Calculated properties

Compound & Space group & Case & Theory & Remark & Result \\
\hline
Ru2Al3 & I4/mmm & Al on Ru's site & RPBE + defect scattering theory & not checked against measurements & direction-averaged residual resistivity per atomic percent in the dilute limit 44.7 μΩ cm per at.% \\
SiHMe3 adsorbed on bare cubic TaN(100), distorted & - & coverage 0.65 per nm², intact & r2SCAN+rVV10 & this method missed its lab check; the thin slab distorts; the surface is metastable, as it has a lower form; at best metastable, as a reacted form is lower in r2SCAN+rVV10 & adsorption energy, defined as E(adsorbate/surface) − E(surface) − E(free adsorbate) -0.86 eV \\